Density: calculated and measured

Cd4SiSe6 (Cc): calculated: DFT-HSE06 5.33 g/cm³; r2SCANh 5.41 g/cm³; r2SCAN+rVV10 5.52 g/cm³ | lab: 5.58 g/cm³ (α, monoclinic, X-ray density, X-ray diffraction); 5.543 g/cm³ (monoclinic, calculated from X-ray cell); 5.571 g/cm³ (α, monoclinic, X-ray density, X-ray diffraction)
ErAl (Pbcm): calculated: DFT-r2SCAN 7.13 g/cm³ | lab: 7.082 g/cm³ (X-ray density)
Pb7Bi4Se13 (C2/m): calculated: r2SCAN+rVV10 7.87 g/cm³; DFT-PBEsol 8.029 g/cm³; DFT-r2SCAN 7.68 g/cm³ | lab: 7.96 g/cm³ (monoclinic, single crystal, 298 K, X-ray density); 8.06 g/cm³ (monoclinic, single crystal, 100 K, calculated from X-ray cell, X-ray diffraction)
AmO2F2 (R-3m): calculated: r2SCAN+rVV10 7.01 g/cm³ | lab: 6.6 g/cm³ (X-ray diffraction)